Simulation summary

When a substitutional Sb impurity at the La site in A-type La$_{2}$O$_{3}$ (charge +1, spin 1/2, about C3v symmetry, nucleus: La with 7 O at 2.40 to 2.75 Å, 5.65 Å from the atom with the most spin, mean of 3 alike) is calculated with r2SCAN on HSE06 geometries (remark: this charge is never the stable one; the isotropic part lacks core polarization), the ¹³⁹La isotropic hyperfine coupling constant is 13.0 MHz and the lanthanum-139 axial hyperfine parameter b (with A∥ = a + 2b) is 1.93 MHz.